Relaxed structures from a DFT study of an adlayer of Me-amd on Al-terminated Ni2Al3(10-11)

They can include metastable forms and reference structures, such as a clean host or a free molecule. Learned potentials proposed many of the starting structures, and made any amorphous part.

A slab (Al96C28H63N14Ni48), relaxed in rev-vdW-DF2 with the first 80 atoms held:
249
Lattice="14.4624 0 0 -5.5086 13.3723 0 0 0 27.5" pbc="T T F"
Al 3.022 0.398 6
Al 11.372 2.069 6
Al 5.26 3.741 6
Al -0.852 5.412 6
Al 7.498 7.084 6
Al 1.386 8.755 6
Al 9.737 10.427 6
Al 3.625 12.099 6
Al 5.679 1.039 6.108
Al 8.526 1.554 6.054
Al -0.432 2.711 6.108
Al 2.414 3.226 6.054
Al 7.918 4.382 6.108
Al 10.764 4.897 6.054
Al 1.806 6.054 6.108
Al 4.652 6.569 6.054
Al 10.156 7.725 6.108
Al -1.46 8.24 6.054
Al 4.044 9.397 6.108
Al 6.891 9.912 6.054
Al -2.068 11.068 6.108
Al 0.779 11.583 6.054
Al 6.283 12.74 6.108
Al -5.333 13.255 6.054
Ni 1.365 1.507 7.418
Ni 9.716 3.178 7.418
Ni 3.604 4.85 7.418
Ni -2.508 6.521 7.418
Ni 5.842 8.193 7.418
Ni -0.27 9.864 7.418
Ni 8.081 11.536 7.418
Ni 1.969 13.207 7.418
Ni 10.133 0.478 7.528
Ni 4.022 2.149 7.528
Ni 12.372 3.821 7.528
Ni 6.26 5.492 7.528
Ni 0.148 7.164 7.528
Ni 8.498 8.835 7.528
Ni 2.386 10.507 7.528
Ni -3.725 12.178 7.528
Al 5.819 0.945 8.839
Al -0.292 2.617 8.839
Al 8.058 4.288 8.839
Al 1.946 5.96 8.839
Al 10.296 7.631 8.839
Al 4.184 9.303 8.839
Al -1.928 10.974 8.839
Al 6.423 12.646 8.839
Al 2.973 0.43 8.892
Al 8.477 1.587 8.946
Al 11.324 2.102 8.892
Al 2.365 3.258 8.946
Al 5.212 3.773 8.892
Al 10.716 4.929 8.946
Al -0.9 5.445 8.892
Al 4.604 6.601 8.946
Al 7.45 7.116 8.892
Al -1.508 8.273 8.946
Al 1.338 8.788 8.892
Al 6.843 9.944 8.946
Al 9.689 10.459 8.892
Al 0.73 11.616 8.946
Al 3.577 12.131 8.892
Al -5.381 13.287 8.946
Ni 10.275 0.383 10.257
Ni 4.163 2.054 10.257
Ni 12.514 3.726 10.257
Ni 6.402 5.397 10.257
Ni 0.29 7.069 10.257
Ni 8.64 8.74 10.257
Ni 2.529 10.412 10.257
Ni -3.583 12.083 10.257
Ni 12.932 1.025 10.366
Ni 6.82 2.696 10.366
Ni 0.708 4.368 10.366
Ni 9.058 6.04 10.366
Ni 2.946 7.711 10.366
Ni -3.166 9.383 10.366
Ni 5.185 11.054 10.366
Ni -0.927 12.726 10.366
Al -5.259 13.231 11.603
Al 2.903 0.475 11.683
Al 8.6 1.503 11.685
Al 11.252 2.126 11.693
Al 2.504 3.199 11.702
Al 5.149 3.816 11.726
Al 10.847 4.842 11.702
Al -0.973 5.493 11.719
Al 4.72 6.502 11.73
Al 7.378 7.152 11.707
Al -1.379 8.187 11.72
Al 1.264 8.841 11.72
Al 6.969 9.828 11.686
Al 9.625 10.529 11.688
Al -1.961 11.004 11.724
Al 0.869 11.538 11.719
Al 3.517 12.19 11.689
Al 6.41 12.659 11.666
Al 5.753 0.99 11.789
Al -0.351 2.68 11.756
Al 7.994 4.313 11.783
Al 1.879 6.014 11.799
Al 10.223 7.657 11.77
Al 4.119 9.318 11.751
Ni 5.34 10.928 13.125
Ni 13.163 0.904 13.172
Ni 1.288 1.605 13.192
Ni 9.223 5.872 13.249
Ni -3.044 9.281 13.171
Ni 7.941 11.596 13.217
Ni 7.027 2.533 13.277
Ni 9.662 3.237 13.254
Ni 0.883 4.28 13.268
Ni 3.498 4.918 13.331
Ni -2.623 6.631 13.304
Ni 3.112 7.604 13.285
Ni 5.723 8.23 13.292
Ni -0.408 9.98 13.297
Ni -0.747 12.614 13.251
Ni 1.875 13.27 13.283
Al 3.13 0.584 14.271
Al 11.485 2.187 14.28
Al 5.267 3.733 14.334
Al -0.801 5.561 14.324
Al 7.383 6.923 14.3
Al 1.325 8.762 14.329
Al 9.591 10.25 14.272
Al 3.542 11.997 14.274
Al 6.094 12.868 14.325
Al -4.907 12.97 14.263
Al -2.257 11.167 14.51
Al 8.858 1.369 14.567
Al -0.388 2.684 14.621
Al 10.991 4.828 14.644
Al 4.102 9.417 14.609
Al 6.999 9.813 14.59
Al 5.767 0.986 14.713
Al 2.51 3.139 14.659
Al 8.007 4.219 14.694
Al 1.851 6.076 14.723
Al 4.739 6.463 14.743
Al 10.075 7.62 14.676
Al -1.438 8.304 14.678
Al 0.899 11.488 14.702
H 12.65 1.011 16.473
N 9.015 1.585 16.534
N -0.064 2.161 16.508
N 4.491 9.778 16.524
N 6.748 10.336 16.482
N -2.483 11 16.467
N 2.115 2.983 16.595
N 8.286 3.806 16.615
N 11.04 5.129 16.614
N 9.922 7.165 16.62
N -1.87 8.749 16.581
H 8.787 10.766 16.641
H -2.562 13.085 16.63
N 5.999 0.687 16.667
N 2.136 6.012 16.705
N 4.38 6.681 16.704
H 8.316 8.476 16.715
N 0.653 11.728 16.667
H 3.817 12.899 16.687
H 0.164 5.358 16.839
H 7.282 5.594 16.834
H 2.563 9.059 16.841
H 0.39 9.677 16.808
H 5.878 2.756 16.885
H 11.52 3.131 16.905
H 4.052 3.707 16.851
H 6.274 7.543 16.871
H -1.538 6.744 17.129
C 5.565 10.32 17.103
C 13.411 1.341 17.198
C 1.058 2.423 17.189
C 8.803 2.719 17.207
C -2.352 9.859 17.155
C 7.858 10.949 17.201
C -2.858 12.196 17.213
C 9.45 0.429 17.307
H -1.605 4.222 17.251
C 10.54 6.172 17.275
H -0.15 7.817 17.269
C 3.294 9.714 17.336
H 7.746 12.041 17.276
C 0.584 12.895 17.316
C 11.763 4.107 17.352
C 3.254 6.361 17.357
C -1.238 7.757 17.43
C 9.056 8.041 17.399
H 2.841 10.712 17.422
H -3.95 12.279 17.379
C 6.014 1.868 17.513
C 3.251 3.258 17.453
C 7.704 4.817 17.48
C 0.997 5.593 17.517
C 5.48 7.17 17.532
C 0.442 10.539 17.481
H 13.869 0.44 17.637
H 10.52 0.474 17.585
H 3.625 2.332 17.902
H 9.595 8.877 17.866
H 12.892 1.877 18.014
H 6.963 1.973 18.04
H -0.491 10.61 18.043
H 6.877 4.407 18.094
H 1.202 4.69 18.109
H 8.857 0.291 18.229
H 8.416 5.305 18.16
H 0.663 6.374 18.217
H 5.903 6.383 18.176
H 8.499 7.501 18.185
H 5.178 7.999 18.188
H 1.234 10.346 18.22
H 7.982 10.535 18.218
H -2.347 12.26 18.189
H 5.23 1.844 18.282
H 3.017 3.956 18.273
H 11.509 4.071 18.419
H 3.478 9.316 18.35
H -1.419 7.887 18.507
C 5.456 10.935 18.485
C -2.758 9.866 18.622
H 6.086 11.83 18.563
C 1.12 2.036 18.655
C 9.144 2.747 18.689
H 4.43 11.226 18.729
H 1.385 0.968 18.756
C 10.698 6.247 18.789
H -3.669 10.464 18.755
C 0.591 12.907 18.835
H 10.121 2.276 18.86
C 3.273 6.405 18.874
H -2.956 8.86 18.997
H 0.147 2.174 19.142
H 9.174 3.765 19.082
H 11.748 6.093 19.069
H 6.733 0.341 19.225
H 1.863 2.609 19.215
H 10.381 7.218 19.178
H 3.295 7.446 19.232
H -0.425 13.087 19.228
H 8.415 2.189 19.298
H 10.115 5.481 19.32
H 2.405 5.921 19.326
H 4.178 5.918 19.263
H 5.8 10.227 19.259
H -1.987 10.314 19.272
H 0.951 11.966 19.258

A slab (Al96C28H63N14Ni48), relaxed in rev-vdW-DF2 with the first 80 atoms held:
249
Lattice="14.4624 0 0 -5.5086 13.3723 0 0 0 27.5" pbc="T T F"
Al 3.022 0.398 6
Al 11.372 2.069 6
Al 5.26 3.741 6
Al -0.852 5.412 6
Al 7.498 7.084 6
Al 1.386 8.755 6
Al 9.737 10.427 6
Al 3.625 12.099 6
Al 5.679 1.039 6.108
Al 8.526 1.554 6.054
Al -0.432 2.711 6.108
Al 2.414 3.226 6.054
Al 7.918 4.382 6.108
Al 10.764 4.897 6.054
Al 1.806 6.054 6.108
Al 4.652 6.569 6.054
Al 10.156 7.725 6.108
Al -1.46 8.24 6.054
Al 4.044 9.397 6.108
Al 6.891 9.912 6.054
Al -2.068 11.068 6.108
Al 0.779 11.583 6.054
Al 6.283 12.74 6.108
Al -5.333 13.255 6.054
Ni 1.365 1.507 7.418
Ni 9.716 3.178 7.418
Ni 3.604 4.85 7.418
Ni -2.508 6.521 7.418
Ni 5.842 8.193 7.418
Ni -0.27 9.864 7.418
Ni 8.081 11.536 7.418
Ni 1.969 13.207 7.418
Ni 10.133 0.478 7.528
Ni 4.022 2.149 7.528
Ni 12.372 3.821 7.528
Ni 6.26 5.492 7.528
Ni 0.148 7.164 7.528
Ni 8.498 8.835 7.528
Ni 2.386 10.507 7.528
Ni -3.725 12.178 7.528
Al 5.819 0.945 8.839
Al -0.292 2.617 8.839
Al 8.058 4.288 8.839
Al 1.946 5.96 8.839
Al 10.296 7.631 8.839
Al 4.184 9.303 8.839
Al -1.928 10.974 8.839
Al 6.423 12.646 8.839
Al 2.973 0.43 8.892
Al 8.477 1.587 8.946
Al 11.324 2.102 8.892
Al 2.365 3.258 8.946
Al 5.212 3.773 8.892
Al 10.716 4.929 8.946
Al -0.9 5.445 8.892
Al 4.604 6.601 8.946
Al 7.45 7.116 8.892
Al -1.508 8.273 8.946
Al 1.338 8.788 8.892
Al 6.843 9.944 8.946
Al 9.689 10.459 8.892
Al 0.73 11.616 8.946
Al 3.577 12.131 8.892
Al -5.381 13.287 8.946
Ni 10.275 0.383 10.257
Ni 4.163 2.054 10.257
Ni 12.514 3.726 10.257
Ni 6.402 5.397 10.257
Ni 0.29 7.069 10.257
Ni 8.64 8.74 10.257
Ni 2.529 10.412 10.257
Ni -3.583 12.083 10.257
Ni 12.932 1.025 10.366
Ni 6.82 2.696 10.366
Ni 0.708 4.368 10.366
Ni 9.058 6.04 10.366
Ni 2.946 7.711 10.366
Ni -3.166 9.383 10.366
Ni 5.185 11.054 10.366
Ni -0.927 12.726 10.366
Al -5.258 13.234 11.604
Al 2.903 0.474 11.684
Al 8.6 1.502 11.685
Al 11.252 2.125 11.698
Al 2.504 3.198 11.7
Al 5.15 3.816 11.724
Al 10.848 4.84 11.705
Al -0.973 5.494 11.721
Al 4.723 6.503 11.728
Al 7.381 7.153 11.709
Al -1.378 8.185 11.724
Al 1.263 8.84 11.717
Al 6.971 9.829 11.685
Al 9.625 10.53 11.685
Al -1.961 11.001 11.724
Al 0.867 11.535 11.716
Al 3.516 12.188 11.687
Al 6.411 12.661 11.664
Al 5.751 0.988 11.792
Al -0.351 2.681 11.758
Al 7.993 4.31 11.785
Al 1.883 6.012 11.794
Al 10.225 7.657 11.767
Al 4.12 9.318 11.751
Ni 5.343 10.931 13.119
Ni 13.166 0.911 13.181
Ni 1.293 1.608 13.197
Ni 9.22 5.873 13.245
Ni -3.043 9.277 13.177
Ni 7.942 11.605 13.209
Ni 7.027 2.522 13.279
Ni 9.661 3.237 13.261
Ni 0.884 4.282 13.265
Ni 3.503 4.913 13.322
Ni -2.625 6.634 13.308
Ni 3.115 7.603 13.281
Ni 5.727 8.23 13.293
Ni -0.413 9.968 13.298
Ni -0.746 12.607 13.252
Ni 1.876 13.261 13.281
Al 3.141 0.591 14.271
Al 11.492 2.204 14.287
Al 5.258 3.707 14.331
Al -0.807 5.551 14.326
Al 7.377 6.906 14.301
Al 1.317 8.743 14.324
Al 9.593 10.265 14.267
Al 3.547 11.995 14.269
Al 6.092 12.876 14.322
Al -4.904 12.976 14.266
Al -2.253 11.165 14.509
Al 8.863 1.36 14.565
Al -0.377 2.69 14.628
Al 4.104 9.418 14.606
Al 7.002 9.823 14.584
Al 5.78 0.959 14.728
Al 2.511 3.146 14.661
Al 7.999 4.207 14.697
Al 10.973 4.849 14.654
Al 1.858 6.07 14.707
Al 4.743 6.455 14.734
Al 10.062 7.636 14.661
Al -1.444 8.297 14.705
Al 0.909 11.46 14.688
H 12.662 1.066 16.505
N 9.007 1.553 16.534
N -0.048 2.207 16.524
N 4.497 9.795 16.518
N 6.747 10.386 16.468
N -2.468 11.007 16.467
N 2.132 3.028 16.601
N 8.217 3.748 16.622
N 10.963 5.162 16.627
N 9.847 7.199 16.605
N -1.94 8.731 16.604
H 8.775 10.87 16.613
H -2.452 13.095 16.622
N 6.015 0.614 16.68
N 2.154 6.053 16.679
N 4.404 6.696 16.696
H 8.313 8.595 16.66
N 0.669 11.654 16.652
H 3.825 12.871 16.684
H 4.065 3.773 16.834
H 0.234 5.26 16.85
H 6.39 7.3 16.834
H 2.573 9.068 16.829
H 0.354 9.601 16.777
H 5.815 2.67 16.935
H 11.418 3.152 16.924
H -1.282 6.789 16.934
H 6.48 4.793 17.065
C 5.567 10.346 17.095
C 13.422 1.404 17.227
C 1.074 2.48 17.203
C 8.769 2.679 17.211
H -1.683 4.233 17.195
C -2.384 9.867 17.163
C 7.847 11.023 17.182
C -2.792 12.223 17.205
C 9.478 0.404 17.296
C 11.69 4.131 17.349
C 10.397 6.178 17.278
C 3.251 6.459 17.335
C 3.309 9.704 17.342
H 7.705 12.111 17.265
C 0.614 12.815 17.315
C 3.269 3.333 17.45
H 7.948 5.702 17.401
C 9.007 8.118 17.362
H -3.88 12.354 17.364
H 10.558 0.453 17.531
C 5.981 1.778 17.548
C 7.505 4.699 17.459
C 1.024 5.652 17.506
C 5.537 7.138 17.505
C -1.47 7.701 17.513
C 0.44 10.459 17.455
H 2.856 10.698 17.466
H 13.874 0.507 17.683
H 9.584 8.919 17.846
H 3.652 2.428 17.928
H 12.904 1.957 18.032
H -0.518 8.009 17.986
H 5.35 8.089 18.022
H -0.484 10.549 18.029
H 6.918 1.913 18.093
H 0.608 6.487 18.085
H 8.398 7.617 18.134
H 8.92 0.266 18.238
H 3.029 4.053 18.246
H 1.284 4.859 18.226
H 1.234 10.239 18.183
H 7.991 10.607 18.195
H -2.284 12.268 18.184
H 5.184 1.707 18.303
H 5.827 6.391 18.263
H -2.164 7.448 18.321
H 3.505 9.269 18.337
H 11.485 4.1 18.425
H 7.425 4.394 18.515
C 5.459 10.944 18.485
C -2.777 9.905 18.633
H 6.068 11.852 18.569
C 1.133 2.116 18.674
C 9.148 2.718 18.686
H 4.43 11.206 18.746
H 1.371 1.043 18.789
H 10.108 2.208 18.835
C 10.335 6.206 18.801
C 3.147 6.654 18.837
H -3.666 10.535 18.774
C 0.659 12.805 18.833
H 9.251 3.742 19.049
H -2.994 8.913 19.032
H 2.262 7.259 19.08
H 6.78 0.255 19.221
H 0.166 2.286 19.163
H 1.894 2.679 19.221
H 9.422 5.714 19.169
H 10.3 7.234 19.175
H 5.829 10.235 19.247
H 1.066 11.869 19.227
H 8.416 2.207 19.334
H 11.194 5.712 19.265
H 4.023 7.145 19.265
H -1.979 10.333 19.262
H -0.352 12.936 19.259
H 3.02 5.691 19.358

A slab (Al96C28H63N14Ni48), relaxed in rev-vdW-DF2 with the first 80 atoms held:
249
Lattice="14.4624 0 0 -5.5086 13.3723 0 0 0 27.5" pbc="T T F"
Al 3.022 0.398 6
Al 11.372 2.069 6
Al 5.26 3.741 6
Al -0.852 5.412 6
Al 7.498 7.084 6
Al 1.386 8.755 6
Al 9.737 10.427 6
Al 3.625 12.099 6
Al 5.679 1.039 6.108
Al 8.526 1.554 6.054
Al -0.432 2.711 6.108
Al 2.414 3.226 6.054
Al 7.918 4.382 6.108
Al 10.764 4.897 6.054
Al 1.806 6.054 6.108
Al 4.652 6.569 6.054
Al 10.156 7.725 6.108
Al -1.46 8.24 6.054
Al 4.044 9.397 6.108
Al 6.891 9.912 6.054
Al -2.068 11.068 6.108
Al 0.779 11.583 6.054
Al 6.283 12.74 6.108
Al -5.333 13.255 6.054
Ni 1.365 1.507 7.418
Ni 9.716 3.178 7.418
Ni 3.604 4.85 7.418
Ni -2.508 6.521 7.418
Ni 5.842 8.193 7.418
Ni -0.27 9.864 7.418
Ni 8.081 11.536 7.418
Ni 1.969 13.207 7.418
Ni 10.133 0.478 7.528
Ni 4.022 2.149 7.528
Ni 12.372 3.821 7.528
Ni 6.26 5.492 7.528
Ni 0.148 7.164 7.528
Ni 8.498 8.835 7.528
Ni 2.386 10.507 7.528
Ni -3.725 12.178 7.528
Al 5.819 0.945 8.839
Al -0.292 2.617 8.839
Al 8.058 4.288 8.839
Al 1.946 5.96 8.839
Al 10.296 7.631 8.839
Al 4.184 9.303 8.839
Al -1.928 10.974 8.839
Al 6.423 12.646 8.839
Al 2.973 0.43 8.892
Al 8.477 1.587 8.946
Al 11.324 2.102 8.892
Al 2.365 3.258 8.946
Al 5.212 3.773 8.892
Al 10.716 4.929 8.946
Al -0.9 5.445 8.892
Al 4.604 6.601 8.946
Al 7.45 7.116 8.892
Al -1.508 8.273 8.946
Al 1.338 8.788 8.892
Al 6.843 9.944 8.946
Al 9.689 10.459 8.892
Al 0.73 11.616 8.946
Al 3.577 12.131 8.892
Al -5.381 13.287 8.946
Ni 10.275 0.383 10.257
Ni 4.163 2.054 10.257
Ni 12.514 3.726 10.257
Ni 6.402 5.397 10.257
Ni 0.29 7.069 10.257
Ni 8.64 8.74 10.257
Ni 2.529 10.412 10.257
Ni -3.583 12.083 10.257
Ni 12.932 1.025 10.366
Ni 6.82 2.696 10.366
Ni 0.708 4.368 10.366
Ni 9.058 6.04 10.366
Ni 2.946 7.711 10.366
Ni -3.166 9.383 10.366
Ni 5.185 11.054 10.366
Ni -0.927 12.726 10.366
Al -5.259 13.233 11.603
Al 2.903 0.474 11.683
Al 8.601 1.503 11.686
Al 11.255 2.124 11.706
Al 2.505 3.199 11.699
Al 5.15 3.816 11.725
Al 10.848 4.838 11.709
Al -0.976 5.494 11.715
Al 4.723 6.502 11.728
Al 7.381 7.154 11.708
Al -1.379 8.186 11.725
Al 1.263 8.84 11.717
Al 6.97 9.829 11.685
Al 9.625 10.53 11.686
Al -1.961 11.001 11.723
Al 0.868 11.536 11.717
Al 3.517 12.189 11.688
Al 6.411 12.66 11.662
Al 5.752 0.988 11.792
Al -0.35 2.68 11.755
Al 7.995 4.312 11.785
Al 1.883 6.013 11.793
Al 10.224 7.656 11.769
Al 4.12 9.318 11.751
Ni 5.341 10.931 13.119
Ni 13.161 0.911 13.177
Ni 1.294 1.607 13.192
Ni -3.045 9.28 13.176
Ni 7.941 11.606 13.209
Ni 7.027 2.524 13.279
Ni 9.662 3.238 13.26
Ni 0.884 4.281 13.264
Ni 3.503 4.912 13.321
Ni 9.227 5.871 13.256
Ni -2.627 6.634 13.31
Ni 3.115 7.603 13.28
Ni 5.725 8.231 13.293
Ni -0.414 9.969 13.297
Ni -0.746 12.608 13.251
Ni 1.877 13.263 13.282
Al 3.14 0.591 14.27
Al 11.49 2.21 14.301
Al 5.257 3.708 14.332
Al -0.795 5.569 14.314
Al 7.375 6.908 14.3
Al 1.315 8.741 14.323
Al 9.591 10.268 14.268
Al 3.547 11.998 14.272
Al 6.089 12.879 14.32
Al -4.906 12.978 14.264
Al -2.256 11.169 14.507
Al 8.862 1.366 14.568
Al -0.374 2.681 14.616
Al 4.103 9.419 14.607
Al 7.001 9.823 14.584
Al 5.779 0.96 14.727
Al 2.509 3.144 14.661
Al 8 4.213 14.691
Al 10.988 4.847 14.679
Al 1.861 6.068 14.704
Al 4.742 6.455 14.735
Al 10.054 7.642 14.667
Al -1.45 8.303 14.705
Al 0.908 11.46 14.688
H 12.645 1.065 16.488
N 9.011 1.574 16.538
N -0.057 2.194 16.513
N 4.497 9.802 16.518
N 6.748 10.386 16.467
N -2.476 11.014 16.465
N 2.121 3.019 16.6
N 8.224 3.771 16.615
N 11.051 5.224 16.642
N 9.816 7.195 16.614
N -1.944 8.739 16.601
H 8.782 10.849 16.618
H -2.465 13.102 16.625
N 6.014 0.615 16.678
H 12.581 3.828 16.714
N 2.147 6.046 16.675
N 4.393 6.698 16.696
H 8.29 8.602 16.683
N 0.664 11.655 16.652
H 3.826 12.892 16.69
H 4.056 3.757 16.84
H 0.227 5.248 16.841
H 6.369 7.332 16.832
H 2.573 9.078 16.832
H 0.352 9.601 16.779
H 5.816 2.671 16.926
H -1.201 6.835 16.919
H 6.443 4.732 17.111
C 5.568 10.353 17.094
C 13.4 1.405 17.215
C 1.06 2.473 17.199
C 8.772 2.702 17.21
C -2.393 9.873 17.159
C 7.851 11.02 17.179
H 7.721 12.111 17.247
C -2.805 12.227 17.205
C 9.475 0.424 17.304
H 7.872 5.739 17.294
C 10.394 6.192 17.285
C 3.241 6.457 17.334
C 3.309 9.715 17.343
C 0.61 12.816 17.314
C 11.923 4.352 17.418
C 7.497 4.719 17.442
C 8.973 8.102 17.38
H -3.894 12.357 17.361
H 10.553 0.473 17.547
C 5.984 1.782 17.542
C 3.258 3.317 17.453
C 1.013 5.648 17.498
C 5.522 7.149 17.506
C -1.473 7.713 17.513
C 0.437 10.461 17.456
H 2.856 10.709 17.464
H 13.84 0.512 17.686
H 3.638 2.406 17.925
H 9.554 8.881 17.893
H 12.872 1.973 18.003
H 11.372 3.59 17.991
H 5.323 8.091 18.034
H -0.488 10.549 18.029
H 6.924 1.916 18.082
H -1.892 4.911 18.118
H 0.595 6.487 18.07
H 8.355 7.589 18.137
H -0.571 8.054 18.058
H 8.909 0.288 18.242
H 1.271 4.86 18.224
H 1.231 10.243 18.185
H 7.985 10.615 18.198
H -2.301 12.271 18.186
H 5.19 1.716 18.3
H 3.02 4.033 18.254
H 5.827 6.398 18.254
H -2.203 7.393 18.265
H 3.504 9.283 18.34
H 7.502 4.477 18.516
C 5.461 10.958 18.481
C -2.79 9.903 18.627
H 6.072 11.866 18.559
C 1.108 2.116 18.672
C 9.14 2.749 18.688
H 4.432 11.225 18.739
H 1.344 1.044 18.794
C 10.267 6.169 18.801
C 3.132 6.652 18.835
H -3.686 10.521 18.77
C 0.653 12.807 18.832
H 10.065 2.185 18.862
H 9.299 3.773 19.03
H -2.994 8.905 19.021
H 9.247 5.87 19.088
H 2.254 7.271 19.072
H 6.767 0.262 19.221
H 0.138 2.29 19.153
H 1.866 2.682 19.221
H 10.421 7.162 19.241
H 5.829 10.252 19.246
H 1.068 11.875 19.226
H 8.372 2.297 19.338
H 10.966 5.471 19.27
H 4.013 7.128 19.269
H -1.997 10.338 19.26
H -0.358 12.928 19.257
H 2.985 5.691 19.353
